Crystal; Space group; Functional; Result
Mg4B6O13; I-43m; r2SCAN meta-GGA; compression modulus 183 GPa
LaSc2Ag2; P4/mbm; r2SCAN meta-GGA; "Sc quadrupolar coupling constant C_Q (absolute value) 11.7 MHz; highest Sc NQR frequency 2.52 MHz; principal component of the electric field gradient at the silver site -2.81 ×10²¹ V/m²; Ag quadrupolar asymmetry parameter η_Q 0.81"
LaAgSe2; Pm; r2SCAN + SOC; r²SCAN bandgap including SOC 0.32 eV
Ga(SO4)F; P-1; r2SCAN meta-GGA; "modulus of rigidity 39.5 GPa; modulus of elasticity in tension 99.4 GPa; ν 0.26; mass density 3.83 g/cm³; bulk modulus 61.7 GPa; universal anisotropy index (5G_V/G_R + K_V/K_R − 6) 3.3"
La2ZnIrO6; P21/c; r2SCAN meta-GGA; magnetization M 0.10 μB per atom
Li6CuB4O10; P-1; r2SCAN meta-GGA; "n-type DOS effective mass 14 m0; effective density of states at the conduction band edge at 300 K 1.3e+21 per cm³; ΔE to next CB (same spin) 0.30 eV; spin splitting between the conduction band edges 2.80 eV; m*_DOS,h 10 m0; effective DOS N_v (T = 300 K) 8.2e+20 per cm³"
C10H21NO7; P21; r2SCAN+rVV10; "⟨q_Bader⟩(C) 0.50 e; ⟨q_Bader⟩(H) 0.23 e; ⟨q_Bader⟩(O) -1.21 e; ⟨q_Bader⟩(N) -1.30 e"
La2FeSi; R3m; r2SCAN+rVV10; magnetization M 0.00 μB per atom
SrAg8Zn4; I4/mmm; r2SCAN meta-GGA; "modulus of rigidity 25.0 GPa; modulus of elasticity in tension 68.5 GPa; ν 0.37; mass density 8.69 g/cm³; bulk modulus 85.9 GPa; universal anisotropy index (5G_V/G_R + K_V/K_R − 6) 0.73"
BaNiCo2Cl8; P-3; r2SCAN+U; "n-type DOS effective mass 12 m0; effective density of states at the conduction band edge at 300 K 1.1e+21 per cm³; ΔE to next CB (same spin) 0.00 eV; spin splitting between the conduction band edges 0.14 eV; effective mass of a hole (m*_h) 6.0 m0; m*_DOS,h 8.9 m0"
CdScNpO6; P-31c; r2SCAN meta-GGA; energy separation between the two highest valence bands 0.00 eV
Mn3Pd4Pt; Cmmm; r2SCAN + SOC; "magnetocrystalline anisotropy constant 1.54 MJ/m³; MCA energy 0.38 meV per magnetic atom; magnetocrystalline anisotropy field μ₀H_A 9.7 T; magnetic hardness parameter κ 3.47; theoretical (BH)_max 32 kJ/m³; μ₀M_spin 0.40 T"